DFT results

r2SCAN+SOC run on Hf2NbPd9 (space group P4/mmm), neutral Hf vacancy, 24-atom cell finished: electronic DOS in a window of about ±0.4 eV centered on the Fermi energy = 0.252 states/eV per atom
r2SCAN meta-GGA run on Pd₂Pt₃Fe₄ (001) surface (space group C2/m), 7.7 Å thick film finished: surface energy γ = 2.0 J/m²
MACE-MPA-0 (machine-learned potential) run on Cu₂Pt₂Co (11-20) surface (space group R3m), 4.0 Å thick film finished: surface energy γ = 1.9 J/m²
r2SCAN meta-GGA run on InTlSb₄ (space group P6/mmm), neutral indium antisite on the thallium site (In_Tl), relative to the pure elements, supercell of 36 atoms finished: energy of formation = 0.3 eV
r2SCAN meta-GGA run on InLa₇ (space group Fm-3m) finished: electronic DOS in a window of about ±0.4 eV centered on the Fermi energy = 1.385 states/eV per atom
r2SCAN meta-GGA run on SnZnMgO₄ (space group Imma), neutral magnesium antisite on the tin site (Mg_Sn), supercell of 28 atoms finished: M_tot per cell = 2 μB, largest local magnetic moment (spin contribution) = 0.284 μB
SCAN+rVV10 run on Ga₆P₃As₂Sb (space group Pmm2), neutral gallium monovacancy (V_Ga) (site 3 of 6), relative to the pure elements, supercell of 24 atoms (remark: doubtful: it includes the strain energy of another functional's geometry) finished: energy of formation = 4.1 eV
PET-OMat-S (machine-learned potential) run on Pt₈SeS₇ (space group P1) finished: E_form = -0.4 eV per atom
r2SCAN+D3(BJ) run on 2H-WS₂ (space group P6₃/mmc), carbon incorporated on the sulfur sublattice (C_S), 1/16 substitution finished: a-axis lattice constant = 3.169 Å, unit-cell edge length c = 12.33 Å, mean distance between the dopant and its 3 nearest neighbours = 2.026 Å, relative change in volume per atom = -0.452 %
MS0 run on IrZrAs (space group Imm2) finished: electronic DOS in a window of about ±0.4 eV centered on the Fermi energy = 0.389 states/eV per atom
r2SCAN meta-GGA run on Ru₃Nb, (0001) film, approx. thickness 9 Å, Pt instead of the outermost Ru finished: work function Φ = 5.2 eV
rev-vdW-DF2 run on Ca₅SrS₆ (space group C2/m) finished: calculated energy gap = 2.3 eV